Calculated properties

According to r2SCAN, an In atom (bonded to 5 O; to 6 O without the defect; 2.68 Å from the defect) at an O vacancy (charge +2; the missing O was bonded to 4 In; nearest metals In at 2.1 Å, In at 2.2 Å, In at 2.5 Å, In at 2.7 Å and Ga at 3.7 Å) in a-InGaO (In:Ga = 1:1) (remark: such values missed their lab check, which had only other elements; a learned potential made the glass) has a quadrupole coupling C_Q of ¹¹⁵In of -163 MHz and a field-gradient asymmetry η of 0.23. According to r2SCAN, F at the Σ3 (112)[1-10] symmetric tilt grain boundary in fcc Cu (most stable site, one solute atom per 0.63 nm²) has a shortest F-Cu distance from the solute of 2.18 Å, a Bader charge of the F solute of -0.77 e and a Voronoi volume of the F solute of 12.1 Å³. At the HSE06 + Boltzmann transport with a constant mean free path level, θ-Ni2Si (space group P6_3/mmc, hexagonal) (at the r2SCAN equilibrium geometry) (remark: the same calculation in r2SCAN missed its lab check; the lattice has imaginary phonons at 295 K in one or more functionals) shows an apparent carrier density from the size of the mean Hall coefficient at 295 K of 7.19 ×10²² cm⁻³ and a Hall mobility at 295 K per nm of mean free path of 1.07 cm²/(V s). According to HSE06 (relaxed in HSE06) + transition-state theory with r2SCAN prefactors, H interstitial in low-density amorphous InGaZnO4 (4.75 g/cm³) (structure 3, 168 atoms per cell) (remark: a learned potential made the glass; the activation energy is too high, to judge by measurements) has a log10 of the defect's diffusivity in cm²/s (charge +1, at 100 °C) of -23.4, a log10 of the defect's diffusivity in cm²/s (charge +1, at 200 °C) of -18.8, a log10 of the defect's diffusivity in cm²/s (charge +1, at 300 °C) of -15.7 and a log10 of the defect's diffusivity in cm²/s (charge +1, at 400 °C) of -13.6. At the ωB97M-V/SMD//B3LYP-D4 with 12 explicit outer waters level, [Au(C2H8N2)(H2O)2]³⁺ in aqueous solution (square planar, singlet, ligand bound by 2 amine N; ligand, in any protonation state: ethylenediamine) shows a total intrinsic atomic orbital charge on the outer waters of 0.70 e. At the DD-PBE0 on r2SCAN geometries level, amorphous MgAl2O4 with one added Al atom (ensemble mean over amorphous models, lowest-energy site in each) (remark: not checked against measurements; a learned potential made the glass; a charge between them is left out, as it didn't stay on the guest) shows a transition level above valence band (+3/+1) of 5.27 eV. At the ωB97M-V//r2SCAN+rVV10 level, RuCpEt(CO)2 adsorbed on hydroxylated monoclinic HfO2(-111), with 2.3 terminal OH and 2.3 bridging OH per nm² (intact molecule, surface coverage 0.76 nm^-2) (remark: not checked against measurements) shows an adsorption energy (negative if bound) of -1.24 eV. At the B3LYP-D4/C-PCM level, the aqueous cleavage of the Si-Si bond of SiF-Si across the dimer of a nine-atom cage cut from Si(100) and capped with H (a cluster model of silicon) by HF (extra explicit waters: 3, etchant: 1 M, mechanism: associative) (remark: this method missed its lab check) shows a Gibbs energy rise at 25 °C (between the two points that set ωB97M-V's barrier) of 90.6 kJ/mol. At the HSE06 on r2SCAN+rVV10 geometries level, HfO2:Al,F (Pbcn, Al cation fraction 3.12%, F anion fraction 1.56%) (fully relaxed Hf31AlO63F supercell, one special quasi-random structure) (remark: not checked against measurements) shows a calculated band gap (counting any defect levels) of 6.41 eV. At the r2SCAN+rVV10 level, the reaction PH2* + H* → PH* + H2(g) (elimination from an adsorbed fragment; the group's H leaves with the other site's H) at the two atoms of one dimer (Ge-PH2 and Ge-H) on Si(001)-(2×1) with all other surface sites capped by H (periodic surface cell, 2.36 nm²) (remark: not checked against measurements; its electronic state is in doubt; the path's product lies well above the lowest) shows a reaction energy (to the separated products) of 2.08 eV and a desorption energy of the gaseous product of 0.03 eV. At the RPBE + harmonic transition-state theory on rescaled r2SCAN geometries and vibrations level, O migration by the interstitial mechanism in TiSi2 (space group Fddd) (with a the shortest axis and c the longest, in the fastest direction, along [100], under 1 bar of O2, as if the solution stayed dilute and no compound formed) (remark: not checked against measurements; reaching this path from the most stable site may cost more) shows a log10 of the permeability in atoms/(m s) (800 °C) of 18.1. According to HISS, interstitial Os in diamond cubic Si (space group Fd-3m) (net spin 1 μB at charge +1 and 2 μB at charge 0) (remark: such values missed their lab check) has an emission width at 0 K (electron capture at charge +1) of 0.06 eV and an emission width at 0 K (hole capture at charge 0) of 0.06 eV. At the harmonic transition-state theory on optB88-vdW//rev-vdW-DF2 level, the dissociation of adsorbed N2H4 into 2 adsorbed NH2 on Ir(111) with 3.9 preadsorbed NH per nm² (cell cross-section 1.03 nm^2) (remark: the same calculation in rev-vdW-DF2 missed its lab check on clean surfaces' barriers; the layer has a lower arrangement that the search missed; the search may have missed a lower arrangement of the layer) shows a log10 of the forward rate constant in s⁻¹ (200 °C) of 8.6, a log10 of the forward rate constant in s⁻¹ (300 °C) of 9.2, a log10 of the forward rate constant in s⁻¹ (400 °C) of 9.7 and a log10 of the backward rate constant in s⁻¹ (300 °C, per site at unit coverages) of 3.0. At the RPBE//rev-vdW-DF2 level, the ALD surface step Ti(CH3)Br3* + H* → TiBr3* + CH4* on the Al-terminated γ-TiAl(110) slab (remark: a much lower path may exist) shows an activation barrier from the separately adsorbed reactants of 1.29 eV. At the r2SCAN level, a Ga atom (bonded to 6 O; 3.95 Å from the defect) at an O vacancy holding two H (charge 0; as two H on metals; the missing O was bonded to 1 In, 1 Ga and 2 Zn; nearest metals In at 1.9 Å, Ga at 2.0 Å, Zn at 2.1 Å, Zn at 2.2 Å and Zn at 3.6 Å) in amorphous In-Ga-Zn oxide (In:Ga:Zn = 2:1:1) (remark: not checked against measurements; a learned potential made the glass; with the core hole its sign may differ) shows an initial-state Ga 1s binding-energy shift (relative to its element's mean in the defect-free film) of -0.04 eV and an initial-state Ga 1s binding-energy shift (relative to the same atom without the defect) of -0.10 eV. At the HSE06 level, an argon interstitial in hexagonal La2O3 (space group P-3m1, trigonal) (remark: the carriers may be the host's own; a lower state may be missing; a further charge may be stable; this method missed its lab check) shows a lowest stable charge of 0.00 e. At the r2SCAN+rVV10 level, antipolar orthorhombic Pbca HfO2 with a cadmium cation fraction of 9.38% and a compensating oxygen-vacancy concentration of 4.69% of O sites (fully relaxed Hf29Cd3O61 supercell, one special quasi-random structure) shows a mean Bader charge of Cd of 1.33 e, a mean Bader charge of Hf of 2.72 e and a mean Bader charge of O of -1.36 e. At the r2SCAN+rVV10 level, one Ga atom on free-standing pristine monolayer 1H-MoTe2 (where it lands, in a periodic sheet of 63 atoms) shows a highest filled level relative to the vacuum (on the atom's side) of -4.12 eV and a lowest empty level relative to the vacuum (on the atom's side) of -3.75 eV. At the r2SCAN level, a self-supporting film (orientation (100), thickness 3.14 nm) of IrAl (space group Pm-3m, cubic) (21 atomic layers, Al-terminated on both sides, T = 300 K, transport along [010]) (remark: not checked against measurements; magnetic here, unlike the bulk, perhaps spuriously) shows a ballistic conductance per width of 13.4 G₀/nm, a ballistic conductance per cross-sectional area of 0.331 ×10¹⁵ S/m², a ratio to the bulk's ballistic conductance per area of 1.03, a ratio to the bulk's conductivity (at the same constant relaxation time) of 0.940 and a share of the ballistic conductance in the majority spin channel of 61 %. According to rev-vdW-DF2, adsorbed CH3CH(CH3)NCCH2 on Si-terminated NiSi2(111) (remark: this method missed its lab check on binding energies) has a harmonic free energy of adsorption at 10 Pa (200 °C) of -0.72 eV, a harmonic free energy of adsorption at 10 Pa (300 °C) of -0.41 eV and a harmonic free energy of adsorption at 10 Pa (400 °C) of -0.11 eV. According to r2SCAN, theta-phase CuAl2, (112)[1-10] symmetric tilt GB, W on Al site (one segregated atom for every 0.83 nm² of boundary) (remark: not checked against measurements) has a segregation energy from a substitutional site in bulk CuAl2 (negative if bound) (most stable site) of -0.65 eV. At the rev-vdW-DF2 level, Co(CH2CHCH)(CO)3(ads) on (Co,Si)-terminated CoSi(100) (Si precoverage = 14.1 atoms/nm²) (cell cross-section 1.56 nm^2) (remark: the surface itself rearranges; an adsorbed state may be short-lived) shows a net Bader charge on the adsorbate of -3.62 e, a work function change on adsorption of -0.07 eV and a highest harmonic wavenumber of the adsorbate of 3010 cm-1. According to PBE0-D4//rev-vdW-DF2, the sublimation Al2(C7H10F6NO2)2(Me)4(s) → Al2(C7H10F6NO2)2(Me)4(g) (C7H10F6NO2 has SMILES COCCNCC([O-])(C(F)(F)F)C(F)(F)F) (molecular solid, P21/c, 2 f.u. per primitive cell, assumed isostructural with the indium analogue) (remark: the same calculation in rev-vdW-DF2 missed its lab check on differences between like compounds) has a static sublimation energy (no vibrations) of 122.3 kJ/mol, a sublimation enthalpy at 298 K of 117.6 kJ/mol and a D4 dispersion part of the static sublimation energy of 131.4 kJ/mol. According to r2SCAN+rVV10, the reaction B-N + NH3 → B-NH2 + H-N of one molecule with one B-N bond in a-BN with sp² hybridization (single 1.48 Å bond picked for low TS energy, attacked B 3-fold coordinated by N, leaving N 3-fold coordinated by B with its other bonds at 102° and 143° to this one) (remark: this method missed its lab check on reaction energies; the glass is a bond-switching model; other bonds change too) has a free energy of reaction (each gas at 1 bar, 25 °C) of -1.97 eV, a free energy of reaction (each gas at 1 bar, 400 °C) of -1.35 eV and a free energy of reaction (each gas at 1 bar, 900 °C) of -0.57 eV.